r²SCAN run on orthorhombic CaNi₂Al₁₀ in Cmcm, No. 63 finished: product of resistivity and electron mean free path along the least favourable axis = 29.1 ×10⁻¹⁶ Ω m²